Computed values

BaTi4(PO4)6 (R-3); r2SCAN; isochoric specific heat at 298 K: 0.628 J/(g K)
AgCO2 (P21/c); r2SCAN; isochoric specific heat at 298 K: 0.438 J/(g K)
Cl8Mn3Tl2 (C2/m); r2SCAN+U+rVV10; isochoric specific heat at 298 K: 0.362 J/(g K)
Cr2O6ScV (R3); r2SCAN+U; isochoric specific heat at 298 K: 0.618 J/(g K)
Ni3PtO2(BO3)2 (C2/m); r2SCAN+U; isochoric specific heat at 298 K: 0.442 J/(g K)
CuP2YZn (P3m1); r2SCAN; isochoric specific heat at 298 K: 0.409 J/(g K)
MgZn3Se4 (P-43m); r2SCAN; isochoric specific heat at 298 K: 0.350 J/(g K)
BiCaO3 (R3); r2SCAN; isochoric specific heat at 298 K: 0.350 J/(g K)
AgBaTbTe3 (Cmcm); r2SCAN+rVV10; isochoric specific heat at 298 K: 0.187 J/(g K)
CdSeTeZn (I212121); r2SCAN+rVV10; isochoric specific heat at 298 K: 0.250 J/(g K)
CsMgO4P (P21/c); r2SCAN; isochoric specific heat at 298 K: 0.482 J/(g K)
CaZnOS (Pnma); r2SCAN; isochoric specific heat at 298 K: 0.562 J/(g K)
InLaTe2 (Amm2); r2SCAN+rVV10; isochoric specific heat at 298 K: 0.192 J/(g K)
Ga2S3 (I41md); r2SCAN+rVV10; isochoric specific heat at 298 K: 0.468 J/(g K)
Ba4I6O (P63mc); r2SCAN+rVV10; isochoric specific heat at 298 K: 0.202 J/(g K)
HgK2Rb2Sb2 (R-3m); r2SCAN+rVV10; isochoric specific heat at 298 K: 0.248 J/(g K)
CrPSe4 (C2/m); r2SCAN+rVV10; isochoric specific heat at 298 K: 0.342 J/(g K)
CuAu-ordered CuInS2; r2SCAN; isochoric specific heat at 298 K: 0.377 J/(g K)
K2SnO2 (P212121); r2SCAN; isochoric specific heat at 298 K: 0.483 J/(g K)
Li3O4Sb (P2/c); r2SCAN; isochoric specific heat at 298 K: 0.720 J/(g K)
CuF4Ni (P21/c); r2SCAN+U; isochoric specific heat at 298 K: 0.637 J/(g K)
Sr3Ga3TaSi2O14 (P321); r2SCAN; isochoric specific heat at 298 K: 0.447 J/(g K)
Cd2ZnSe3 (Imm2); r2SCAN+rVV10; isochoric specific heat at 298 K: 0.272 J/(g K)
ordered Mg0.5Cd0.5S (R3m); r2SCAN; isochoric specific heat at 298 K: 0.448 J/(g K)